First-principles data

With RPBE//rev-vdW-DF2, we obtain for adsorbed OSiO on Al/Ir-terminated IrAl(110) (remark: the same calculation in rev-vdW-DF2 missed its lab check) a formation energy referenced to gas-phase H$_2$O, SiH$_4$ and H$_2$ of -1.81 eV.